First-principles data

rVV10 gives S2As2O9 in P21/c, monoclinic (at 1 GPa) a CBM effective mass of 1.29 m₀.
r2SCAN meta-GGA predicts that Cu2HgGa2S5 in Cm, monoclinic has a volumetric mass density of 5.230 g/cm³, a mean distance to the closest neighbouring atom of 2.298 angstrom, a lattice parameter along the a axis of 19.91 angstrom, a unit cell dimension b of 3.785 angstrom, a unit-cell parameter c of 5.489 angstrom and a lattice parameter β (conventional cell) of 105.6 deg.
DFT (PBEsol) gives Tl3VO4 in Imm2, orthorhombic a K0 of 26 GPa.
DFT-LDA predicts that Ga3Al3N4As2 in P3m1, trigonal (remark: doubtful: it includes the strain energy of another functional's geometry) has an E_f of -0.63 eV per atom.